DFT results

Crystal	Space group	Case	Theory	Point-defect relaxation volume from a 243-site supercell calculation [Å³]	Nearest defect atom–V distance [angstrom]	Displacement of the Cl defect atom from its site center [angstrom]	net atomic charge of the Cl defect atom from Bader analysis [e]
VSi2	P6222	Cl on Si's site	DFT-r2SCAN	3.6	2.44	0.09	-0.82